Computed values

According to a mean-field microkinetic model on optB88-vdW//rev-vdW-DF2 (worse than guessing on published processes), the thermal ALD cycle HfCl4 → purge → NH3 → purge → H2 → purge for HfN on the Hf/N-terminated (100) surface of HfN (doses: 10 Pa for 2 s then 100 Pa for 10 s then 100 Pa for 10 s, with 5 s purges) (remark: this model missed its lab check; the model lacks some of a nitride's states, so a lack of growth may be false; no growth of HfN; that may be false, as this functional puts deposition too far uphill) has a net Hf atom uptake per ALD cycle at 400 °C of 0.00 atoms/nm² and a net N atom uptake per ALD cycle at 400 °C of 0.0054 atoms/nm².